With r2SCAN+rVV10, we obtain for Ge5C2F2 (P-1) a volume of 17.6 Å³/atom.
Calculations on ScVWO7 (P21/c) with DFT-r2SCAN yield a volume of 12.7 Å³/atom.
With r2SCAN+U, we obtain for CuCo3O4 (I-42m) a volume of 11.5 Å³/atom.
Calculations on Cu2PtRuO5 (P-1) with DFT-r2SCAN yield a volume of 11.3 Å³/atom.
With r2SCAN+U, we obtain for Ti3SiO6 (P2_1/m) a volume of 10.5 Å³/atom.
With DFT-r2SCAN, we obtain for Zr2Ge3 (Imma) a volume of 18.5 Å³/atom.
Calculations on SbNS2F6 (C2/m) with r2SCAN+rVV10 yield a volume of 16.0 Å³/atom.
With r2SCAN+U, we obtain for CsFeSiO4 (F-43m) a volume of 18.5 Å³/atom.
Calculations on Mn3Ni3N2 (C2) with DFT-r2SCAN yield a volume of 10.8 Å³/atom.
With DFT-r2SCAN, we obtain for SrSb2Te4 (P-3m1) a volume of 34.9 Å³/atom.
Calculations on CuMgCrTe3 (C2/m) with r2SCAN+rVV10 yield a volume of 24.2 Å³/atom.
Calculations on PdTa2O7 (P21/c) with r2SCAN+rVV10 yield a volume of 11.3 Å³/atom.
Calculations on La2I2Br (C2/m) with r2SCAN+D4 yield a volume of 39.4 Å³/atom.
With DFT-HSE06, we obtain for GaMoO3 (R-3) a volume of 10.8 Å³/atom.
Calculations on SrTaCu2As3 (P1) with DFT-r2SCAN yield a volume of 22.5 Å³/atom.
Calculations on V2CrB6 (P6/mmm) with DFT-r2SCAN yield a volume of 7.8 Å³/atom.
With r2SCAN+rVV10, we obtain for Sc3Zr5Si3P5S32Cl2 (P1) a volume of 22.7 Å³/atom.
Calculations on BeB2C2 (Pnnm) with DFT-r2SCAN yield a volume of 6.2 Å³/atom.
With DFT-r2SCAN, we obtain for Co3C2 (P-3m1) a volume of 10.0 Å³/atom.
With r2SCAN+rVV10, we obtain for Bi4O5S (P2/c) a volume of 17.3 Å³/atom.
With r2SCAN+rVV10, we obtain for ScWAs3 (Cm) a volume of 18.3 Å³/atom.
With DFT-r2SCAN, we obtain for La2AgIn (Fm-3m) a volume of 29.8 Å³/atom.
Calculations on ScTeI7 (P-1) with DFT-r2SCAN yield a volume of 43.0 Å³/atom.
Calculations on Si2O3I2 (Ccc2) with r2SCAN+rVV10 yield a volume of 26.9 Å³/atom.